| Formula | System | Theory | Remark | Molecular adsorption energy (negative if bound) [eV] |
|---|---|---|---|---|
| pristine TiN(100) | dicarbonyl(methylcyclopentadienyl)(nitrosyl)molybdenum adsorbed on a full inhibitor layer of aniline (bound by aniline → C6H6N* + ½ H2; 4.5 per nm²), less one molecule per cell,, 1.78 nm² cell | r2SCAN+rVV10 | not checked against measurements; its electronic state is in doubt | -0.74 |
| aminated m-HfO2(001) with 3.8 bridging NH2/nm² and 3.8 bridging OH/nm² | MoF6 adsorbed, 1.06 nm² cell | rev-vdW-DF2//r2SCAN+rVV10 | not checked against measurements; includes a surface proton's move; the slab has a lower form | -0.95 |
| amorphous SiO2 surface with an OH density of 4.1 nm⁻² | (cyclopentadienyl)tris(dimethylamido)hafnium adsorbed on a full inhibitor layer of (dimethylamino)dimethyl(octyl)silane (bound by SiMe2(nOct)(NMe2) + H* → SiC10H23* + C2H7N; 2.8 per nm²), 1.45 nm² cell | r2SCAN+rVV10 | not checked against measurements; one patch of a glass that a learned potential made; the slab has a lower form | -1.07 |
| clean Cu(111) surface | trihydrido(trimethylamine)aluminium adsorbed on a full inhibitor layer of aniline (bound by aniline → C6H6N* + ½ H2; 5.4 per nm²), 1.48 nm² cell | r2SCAN+rVV10 | not checked against measurements | -0.30 |
| amorphous WO3 with 4.1 OH per nm² (a model of tungsten's native oxide), carrying the product of Mo(C6H6)2 → Mo(C6H6)* + C6H6 | H2 adsorbed, 1.46 nm² cell | rev-vdW-DF2//r2SCAN+rVV10 | not checked against measurements; one patch of a glass that a learned potential made; the precursor's own reaction is doubtful | -0.10 |
| clean Rh(111) surface | MoO2Cl2 adsorbed, 0.99 nm² cell | RPBE//r2SCAN+rVV10 | not checked against measurements; its electronic state is in doubt; r2SCAN+rVV10's magnetism here may be an artefact | -0.28 |
| AlN(0001), with NH2 on three in four of the top Al atoms and NH3 on the rest, carrying the product of N-H* + RuCp2 → N-Ru(C5H5)* + CpH | H2 adsorbed, 1.00 nm² cell | r2SCAN+rVV10 | not checked against measurements; the polar slab has an unscreened field; the reference surface relaxed to a lower form | -0.07 |
| hydroxylated h-La2O3(0001) with 10.0 OH nm⁻² | MoO2Cl2 adsorbed on a full inhibitor layer of butanethiol (bound by BuSH + OH* → C4H9S* + H2O; 5.8 per nm²), 1.20 nm² cell | HSE06-D3(BJ)//r2SCAN+rVV10 | not checked against measurements; the slab has a lower form; the surface has many forms, and lower ones may exist | -0.35 |
| clean Mo(110) surface | Mo(CO)6 adsorbed on a full inhibitor layer of 3-hexyne (bound by hexyne → C6H9* + ½ H2; 3.3 per nm²), less one molecule per cell,, 1.54 nm² cell | optB88-vdW//r2SCAN+rVV10 | not checked against measurements | -0.59 |
| clean Ru(0001) surface | HfCl4 adsorbed on a full inhibitor layer of (dimethylamino)dimethyl(octyl)silane (bound by SiMe2(nOct)(NMe2) → SiC12H28N* + ½ H2; 1.9 per nm²), 1.57 nm² cell | r2SCAN+rVV10 | not checked against measurements; it binds more strongly between the inhibitors; the inhibitors move aside, over an unknown barrier | -0.58 |
| hydroxylated wurtzite ZnO(0001) (5.6 bridging OH/nm²) | bis(ethylcyclopentadienyl)ruthenium adsorbed on a full inhibitor layer of (dimethylamino)trimethylsilane (bound by SiMe3(NMe2) + H* → SiC3H9* + C2H7N; 2.8 per nm²), 1.44 nm² cell | rev-vdW-DF2//r2SCAN+rVV10 | not checked against measurements; the polar slab has an unscreened field | -0.46 |
| amorphous Al2O3 with 7.2 F per nm² | bis(cyclopentadienyl)ruthenium adsorbed, 1.11 nm² cell | rev-vdW-DF2//r2SCAN+rVV10 | not checked against measurements; one patch of a glass that a learned potential made; the slab has a lower form | -0.90 |
| amorphous Si3N4 with 4.3 NH2 and 4.3 NH per nm², carrying the product of CoCp(CO)2 → Co(C5H5)(CO)* + CO | H2 adsorbed, 1.16 nm² cell | r2SCAN+rVV10 | not checked against measurements; one patch of a glass that a learned potential made; the precursor's own reaction is doubtful; the slab has a lower form | -0.11 |
| bare C54 TiSi2(001) surface | H2O adsorbed on a full inhibitor layer of pyridine (bound by pyridine → C5H4N* + H*; 3.8 per nm²), 1.57 nm² cell | r2SCAN+rVV10 | this method missed its lab check on layers' densities and losses; the slab has a lower form | -0.44 |
| clean W(110) surface | HfCl4 adsorbed on a full inhibitor layer of pinacolborane (bound by HBpin → BC6H12O2* + ½ H2; 2.7 per nm²), 1.48 nm² cell | optB88-vdW//r2SCAN+rVV10 | not checked against measurements; it binds more strongly between the inhibitors | -0.58 |
| Si(100)-(2×1), with one H on each dimer atom, carrying the product of Ru(PhEt)(Et-chd) → Ru(PhEt)* + Et-chd | H2 adsorbed, 1.18 nm² cell | r2SCAN+rVV10 | not checked against measurements; the precursor's own reaction is doubtful | -0.08 |
| amorphous MoO3 with 4.1 OH/nm² (native-oxide model for Mo) after O-H* + MoO2Br2 → O-MoO2Br* + HBr | H2 adsorbed, 1.46 nm² cell | HSE06-D3(BJ)//r2SCAN+rVV10 | not checked against measurements; one patch of a glass that a learned potential made; the precursor's own reaction is doubtful | -0.09 |
| clean Co(0001) surface | MoO2Cl2 adsorbed on a full inhibitor layer of butanal (bound by butanal → C4H7O* + ½ H2; 6.1 per nm²), less one molecule per cell,, 1.47 nm² cell | optB88-vdW//r2SCAN+rVV10 | not checked against measurements; it binds more strongly between the inhibitors; the reference layer relaxed to a lower form | -0.52 |
| clean Pt(111) surface | (cyclopentadienyl)tris(dimethylamido)hafnium adsorbed, 1.07 nm² cell | r2SCAN+rVV10 | its electronic state is in doubt | -3.34 |
| OH-covered wurtzite CoO(0001) (5.7 bridging OH/nm²) as a model for the native oxide on Co | tetrakis(dimethylamido)hafnium adsorbed on a full inhibitor layer of 3-hexyne (bound by hexyne + H* → C6H11*; 2.8 per nm²), 1.40 nm² cell | rev-vdW-DF2//r2SCAN+rVV10 | not checked against measurements; this method nearly closes the oxide's gap | -0.49 |
| Ge(100)-(2×1), with one H on each dimer atom | bis(ethylcyclopentadienyl)ruthenium adsorbed, 1.28 nm² cell | optB88-vdW//r2SCAN+rVV10 | not checked against measurements | -0.86 |
| bare cubic TaN(100), distorted | tetrakis(ethylmethylamido)hafnium adsorbed, 1.54 nm² cell | r2SCAN+rVV10 | not checked against measurements; a structure isn't fully relaxed; the ideal slab's distortion is peculiar to this cell | -3.87 |
| disordered RuO2/Ru(0001) with 3.8 OH nm⁻², a stand-in for ruthenium's native oxide | HfCl4 adsorbed on a full inhibitor layer of butanethiol (bound by BuSH + OH* → C4H9S* + H2O; 3.8 per nm²), less one molecule per cell,, 1.57 nm² cell | rev-vdW-DF2//r2SCAN+rVV10 | not checked against measurements; includes a rearrangement of the surface; its electronic state is in doubt; one patch of a glass that a learned potential made; the reference layer relaxed to a lower form | -1.41 |